DFT results

Calculations on Ti2VO6 in P42/mnm with r²SCAN+U yield a separation of the two highest valence bands in the VBM spin channel of 0.00 eV.
With r²SCAN+U+rVV10, we obtain for KLiCoCl4 in P21/m a separation of the two highest valence bands in the VBM spin channel of 0.10 eV.
With r²SCAN+U+rVV10, we obtain for RbMnBr₃ (rubidium manganese bromide) in P6₃cm a separation of the two highest valence bands in the VBM spin channel of 0.00 eV.
Calculations on C₁₅H₁₀MnO₇ in C2/c with r²SCAN+rVV10 yield a separation of the two highest valence bands in the VBM spin channel of 0.12 eV.